With r2SCAN, we obtain for rhombohedral ordered Ba0.25Ca0.75Mg2 in R3m, #160 an absorption cross section per particle volume (C_abs/V) for a small sphere immersed in water, 400 to 700 nm of 31 μm²/μm³ and an absorption cross section per particle volume (C_abs/V) for a small sphere immersed in water, 700 to 1350 nm of 2.9 μm²/μm³.